| crystal | system | theory | Seebeck coefficient (1e+18 cm⁻³ doping, 600 K) [μV/K] | Seebeck coefficient (1e+19 cm⁻³ doping, 600 K) [μV/K] | Seebeck coefficient (1e+20 cm⁻³ doping, 600 K) [μV/K] | Seebeck coefficient (1e+21 cm⁻³ doping, 600 K) [μV/K] |
|---|---|---|---|---|---|---|
| α-zinc pyrovanadate | positive charge carriers (holes) | HSE06 + SOC | 715 | 517 | 320 | 130 |